Computed values

- In2Te (space group No. 164), (0001) surface, 22.1 Å slab: PBEsol work function φ 3.87 eV
- La2AgCu (space group No. 123), (110) surface, 10.5 Å slab: r2SCAN work function φ 2.81 eV
- B2 ScZn, (110) surface, 7.0 Å slab: LDA work function φ 3.42 eV
- Ti5NbRu6 (space group Immm), (001) surface, 19.5 Å film: r2SCAN-L work function φ 4.41 eV
- Ca3Sn (space group P63/m), (10-11) surface, 12.4 Å film: vdW-DF3-opt1 work function φ 3.34 eV
- CoSe, arsenic on the selenium site (As(Se)) in a sheet, 1 in every 18 substituted: LDA work function φ 4.47 eV
- AlSb (space group No. 8), (010) surface, 9.6 Å slab: TM work function φ 4.29 eV; vs expt.: AlSb (zincblende, F-43m): work function = 4.86 eV
- Fe2Pd3Au (space group No. 123), (110) surface, 5.8 Å slab: PBEsol work function φ 4.97 eV
- Mg3Y3Rh2Zn (space group P-62m), (10-10) surface, 19.2 Å film: HSE06 work function φ 3.06 eV
- ZrRhCuSi2 (space group No. 119), (100) surface, 7.5 Å slab: HSE06 work function φ 4.44 eV
- MnPd2Sn (space group Fm-3m), (110) surface, 8.9 Å film: PBEsol work function φ 4.51 eV
- RhPt3In, (001)-oriented film, ~8 Å thick ({110} of the parent tetragonal lattice): HISS+SOC (remark: doubtful: this k-mesh is coarse for a metal) work function φ 5.05 eV